First-principles data

[LAK on r²SCAN geometries] InGaZnO4 in the amorphous phase, In atom (bonded to 6 O; 3.02 Å from the defect) at interstitial H (charge +1; as a hydroxyl; nearest metals Ga at 2.5 Å, Zn at 2.5 Å, Zn at 2.7 Å, Ga at 2.8 Å and Ga at 3.0 Å) (remark: such values missed their lab check, which had only other elements; a learned potential made the glass; includes a lasting rearrangement of the glass): nuclear quadrupole interaction constant C_Q(¹¹⁵In) = 199 MHz
[PBEsol at r²SCAN's lattice] 4H-carborundum, S_C-N_C pair, 4H polytype, charge +1, Cs symmetry: mean bond length d_N–Si from the defect N to its 3 nearest Si atoms (96-atom host supercell, 1×1×1 k-mesh) = 1.861 angstrom
[r²SCAN+rVV10] In adatom on a free-standing h-BN monolayer with a 21.8° 5-7 grain boundary with B-B bonds, where it lands from above, in a periodic sheet of 96 atoms (remark: the cell has a second, opposite boundary): HOMO energy relative to the vacuum level on the atom's side = -3.34 eV, energy of the lowest unoccupied state referenced to the atom-side vacuum level = -2.36 eV
[HSE06-D3//r²SCAN+rVV10] acetylacetone (enol) adsorbed on bare hexagonal La2O3(0001), coverage 0.83 per nm², reacted: split into C5H7O2 (on La) and H (on O), 1 O-H bond opened (remark: other products may be lower): reactive adsorption energy from the gas (negative if exothermic) = -2.05 eV
[r²SCAN with spin–orbit coupling] fcc Ir (space group Fm-3m), r2SCAN structure: G/A (ballistic) across (001) = 1.91 ×10¹⁵ S/m², G/A (ballistic) across (110) = 1.91 ×10¹⁵ S/m², G/A (ballistic) across (111) = 1.79 ×10¹⁵ S/m²
[RPBE + transition-state theory with r²SCAN vibrations] adatom of silicon on the C54 TiSi2(011) surface with silicon as the outermost layer, top atoms shifted to the lowest form found in the cut's own cell, with a the shortest axis and c the longest (remark: the same calculation in r2SCAN missed its lab check on pure metals' adatoms; its lowest form is Si vacancy plus 2 × Si adatom; a lower path may exist; this form of the face wouldn't be stable in equilibrium): log₁₀(D_⊥ / cm² s⁻¹) of the defect at 300 °C, perpendicular to [-100] = -9.7
[DFT (r2SCAN)] TaAs (space group I41md), free-standing 0.43 nm diameter [110] nanowire, 4 atoms per repeat, as Ta2As2 (remark: magnetic here, unlike the bulk, perhaps spuriously): average relaxation-induced bond strain with respect to the ideal as-cut geometry = -3.4 %, greatest width of the nanowire between atomic centres = 3.2 angstrom
[HSE06 ΔSCF on r²SCAN+rVV10 geometries] α-cristobalite SiO2(101) with 4.9 single silanols per nm², N atom (in C4H13HfN2O; bonded to 2 C and Hf; one of 2 alike) of the adsorbed product of the step O-Hf(C5H5)(NMe2)2* + H2O → O-Hf(NMe2)2(OH)* + CpH (earlier: HfCp(NMe2)3 binds at O-H and loses NMe2 as HNMe2), coverage 0.61 per nm² (remark: its lab check passed, but had no case like this; the product may have lower forms): nitrogen 1s ionisation energy referred to the adsorbate-free surface's vacuum level after calibration against a single measured line = 403.61 eV
[rev-vdW-DF2//r²SCAN+rVV10] fluorinated monoclinic HfO2(-111), with 18.3 F per nm², reaction Hf(CH3COO)2* + 2 F* → Hf vacancy + HfF2(CH3COO)2(g) at a top Hf atom (originally bonded to already come out onto the surface, 6.3 Å from its site, and has 6 F), in a rebuilt form of the surface, 1.31 nm² cell (remark: not checked against measurements; crowded by its periodic images; the surface has many rebuilt forms, and lower ones may exist; the surface is metastable, as it has a lower form): E_des(etch product) = 2.99 eV
[DFT (r2SCAN)] amorphous oxide of indium, tin and zinc, metal atomic ratio 1:1:1 (remark: a learned potential made the glass; not checked against measurements): population of 5-fold Sn sites as a share of all Sn = 17 %, population of 6-fold Sn sites as a share of all Sn = 83 %
[ωB97M-V/SMD//B3LYP-D4] wet-etch step in which aqueous H2O2 breaks the Nb-O bond of the Nb2O5 cluster model NbO(OH)2-ONbO(OH)2 while keeping its own O-O bond, 3 further explicit waters, etchant at 1 mol/L, a path on which the metal first binds the new group (remark: this method missed its lab check; in ωB97M-V/SMD it lies below a neighboring minimum, so is no barrier from that side; includes the metal's uptake of water; the metal may hold too few waters; forms with a further bridge, which can be much lower, were left out): Gibbs free energy change at 25 °C from the separated reactants to transition state 1 (Nb-O bond-forming step) = -5.2 kJ mol⁻¹, G(TS3) − ΣG(isolated reactants) for Nb–O bond making with H transfer at 25 °C = -21.2 kJ mol⁻¹
[DFT (r2SCAN)] tetragonal P42/nmc phase of Hf0.5Zr0.5O2 with 1.56% of the O sublattice left vacant without charge compensation, clamped to the polar phase's (111) plane at 0% biaxial strain, in its own lowest orientation, one quasi-random Hf16Zr16O63 cell (remark: not checked against measurements): orientationally averaged ε_∞ = 5.08
[r²SCAN + Landauer transport] Zn at the Σ9 (114)[1-10] symmetric tilt boundary in body-centred cubic Mo, substituting for Mo, 4.75 solute atoms per nm² (remark: this method missed its lab check on pure metals' clean boundaries; may not be converged): excess specific resistance relative to the clean boundary = 0.099 fΩ m², specific resistance (resistance × area) = 0.990 fΩ m², electron reflection coefficient R (mean) = 54.9 %, specific Landauer conductance (per unit area) = 0.5547 ×10¹⁵ S/m²
[DFT (r2SCAN)] non-crystalline In–Ga–Zn oxide with [In]:[Ga]:[Zn] = 2:1:1, In atom (bonded to 6 O at 2.05 to 2.56 Å), defect-free, quenched sample 2 (remark: such values missed their lab check, which had only other elements; a learned potential made the glass): nuclear quadrupole interaction constant C_Q(¹¹⁵In) = 274 MHz, EFG asymmetry parameter η = 0.64
[optB86b-vdW on r²SCAN geometries] hexagonal molybdenum monocarbide (MoC) (space group P-6m2), vacancy-mediated Ru diffusion, on C's site, paired with a vacancy of C, rich limits set by the pure elements or spontaneous vacancies, ignoring other compounds (remark: the same calculation in r2SCAN missed its lab check; may not be converged with the cell's size; an upper bound; diffusion in real samples may be far faster): Mo-rich activation energy for diffusion via equilibrium vacancies = 3.27 eV, C-rich activation energy for diffusion via equilibrium vacancies = 3.72 eV
[r²SCAN+rVV10] pristine Si(100) in the p(2×2) asymmetric-dimer structure, band of the rock of CH3 bonded to N (mixed with the rock of CH3 bonded to C; the lower in wavenumber of 2 such; 7 modes per cell) at the reacting site after the step Hf(NEtMe)4 → Hf(NEtMe)3* + NEtMe*, 1.2 nm² cell (remark: not checked against measurements; this method's intensities are noisy on Si and Ge, and weak ones by twofold or more; the product may have lower forms): infrared band strength per cell for out-of-plane polarisation = 5.1 km/mol
[RPBE//rev-vdW-DF2] CH3O* dissociation to CH3* + O* over the hexagonal MoSi2(10-11) surface with Si termination (remark: not checked against measurements): ΔE_rxn (species adsorbed separately) = -1.01 eV
[LC-ωPBE-D3(BJ)/SMD//B3LYP-D4] Si–N bond cleavage by HF together with H3O⁺ in the silicon nitride cluster model Si(NH2)F2-N(SiH3)2 in aqueous solution, 3 further explicit waters, etchant at 1 mol/L, its parts already together, associative path (remark: this method missed its lab check): Gibbs free energy of the third intermediate (adduct) relative to the separated reactants at 25 °C = -84.8 kJ mol⁻¹, fourth transition-state free energy with respect to infinitely separated reactants (hydrogen transfer, 25 °C) = -68.3 kJ mol⁻¹, ΔG(separated reactants → adduct Int4) at 25 °C = -76.9 kJ mol⁻¹, Gibbs free energy at 25 °C of the fifth transition structure (breaking Si–N bond) referenced to the infinitely separated reactants = -47.9 kJ mol⁻¹, ΔG_PC relative to isolated reactants (T = 25 °C) = -73.5 kJ mol⁻¹
[DFT (r2SCAN)] non-crystalline In–Ga–Zn oxide with [In]:[Ga]:[Zn] = 3:1:2, Zn atom (bonded to 4 O at 1.89 to 2.08 Å), defect-free, quenched sample 2 (remark: such values missed their lab check; a learned potential made the glass): electric quadrupole interaction constant C_Q(⁶⁷Zn) = -23.3 MHz, EFG asymmetry parameter η = 0.77
[r²SCAN ΔSCF on r²SCAN+rVV10 geometries] Ru(0001) with a quarter monolayer of atomic oxygen adsorbed at hcp hollows in a (2×2) arrangement, surface Ru atom (bonded to O and 9 Ru, and to Ga of the adsorbate; 1.1 Å below the adsorbate-free surface's top heavy atom; one of 3 alike) beside reacted GaEt3 (split into C4H10Ga (on Ru) and C2H5 (on Ru)), coverage 0.99 per nm² (remark: its lab check passed, but had no case like this; other products may be lower): ruthenium 3d5/2 electron binding energy below the Fermi level after calibration against a single experimental peak = 280.05 eV, Ru 3d5/2 binding energy shift relative to the substrate peak = 0.06 eV, Ru 3d5/2 core-level shift excluding final-state screening, relative to the same line of the substrate = 0.12 eV, ΔBE_final(Ru 3d5/2) vs. substrate peak = -0.06 eV
[r²SCAN + Landauer transport] fcc Cu [111]-tilt asymmetric GB (-9 16 -7)/(-1 1 0) (25.9°) (remark: this method missed its lab check; a form of nearly equal energy has another resistance): specific resistance (resistance × area) = 0.174 fΩ m², average electron reflection coefficient, incident from the (-9 16 -7) grain = 15.0 %, average electron reflection coefficient, incident from the (-1 1 0) grain = 18.4 %, specific Landauer conductance (per unit area) = 0.9587 ×10¹⁵ S/m²
[rev-vdW-DF2] clean W(110), ordered monolayer of the sulfonic acid C6H6O3S (R-SO3H → RSO3* + ½ H2, R = phenyl), 3.54 molecules per nm², 1 per cell: average number of molecule–surface bonds = 3 per molecule, mean bonding distance between oxygen in the molecule and tungsten in the surface = 2.25 angstrom
[B2GP-PLYP-D3(BJ)//ωB97X-D3(BJ)] electron-impact dissociative attachment of IrCl4 gas forming IrCl3 and Cl⁻ (remark: not checked against measurements): thermochemical threshold at 0 K = -1.25 eV
[ωB97X-D3(BJ)] gaseous n-C4H10⁺, doublet, cation of: butane: ZPE = 3.456 eV